Calculated properties

formula, space group, functional, result
Ag2Ti4O9, C2/m, r2SCAN, "hole effective mass along b 1.4 m_e; m*h,a 8.9 m_e"
CoAlF6, P-1, r²SCAN+U, hole effective mass mh* at 7° from [010] 5.5 m_e; effective mass of holes at an angle of 6° to [10−1] 10 m_e; effective mass of holes at an angle of 4° to [1−11] 30 m_e
Sm3AuO6, P-1, r2SCAN, effective hole mass along a direction tilted 7° from the normal to the a–b plane 1.5 m_e; hole effective mass mh* at 5° from [010] 1.8 m_e; hole eff. mass (5° from a) 4.6 m_e
Li4Sr3Sn2N6, C2/m, r2SCAN, effective mass of holes at an angle of 6° to [101] 0.54 m_e; effective mass of holes at an angle of 9° to [10−1] 5.4 m_e; hole effective mass along b 11 m_e
Sr2CePtO6, C2/m, r2SCAN, hole effective mass at 3 degrees from the direction perpendicular to the bc plane 1.6 m_e; hole effective mass at 3° from the c axis 3.6 m_e; hole effective mass along b 3.8 m_e
K2HgGeCl6, R3, r²SCAN+rVV10, in-plane (ab) hole effective mass 0.68 m_e; effective mass of holes in the c direction 0.66 m_e
Mn3OF6, P1, r²SCAN+U, effective mass of holes at an angle of 28° to [101] 5.1 m_e; effective mass of holes at an angle of 24° to [10−1] 13 m_e; effective hole mass at 15 degrees from the direction perpendicular to the a–c plane 16 m_e
Cs3HgCl5, Pnma, r²SCAN+rVV10, "effective mass of holes in the c direction 8.6 m_e; m*h,a 15 m_e; hole effective mass along b 44 m_e"
Th2N2Se, P63/mmc, r2SCAN, in-plane (ab) hole effective mass 0.66 m_e; effective mass of holes in the c direction 20 m_e
MgZnV2O6, Cm, r²SCAN+U, hole effective mass along b 1.7 m_e; hole effective mass at 2° from the c axis 13 m_e
PbO, Imm2, r²SCAN+rVV10, "m*h,a 0.79 m_e; hole effective mass along b 1.4 m_e; effective mass of holes in the c direction 1.4 m_e"
ZnGaVO4, C2/m, r²SCAN+U, hole effective mass along b 4.6 m_e; effective hole mass along a direction tilted 16° from the normal to the a–b plane 30 m_e
Fr2PbF4, I4/mmm, r2SCAN, in-plane (ab) hole effective mass 0.43 m_e
Li4InRh3O8, R-3m, r2SCAN, in-plane (ab) hole effective mass 2.2 m_e; effective mass of holes in the c direction 4.7 m_e
HgCdS2, R3m, r²SCAN+rVV10, in-plane (ab) hole effective mass 0.62 m_e; effective mass of holes in the c direction 1.4 m_e
NaBa4B10O18BrF2, P21/c, r2SCAN, hole effective mass along b 6.7 m_e; effective mass of holes at an angle of 29° to [101] 9.4 m_e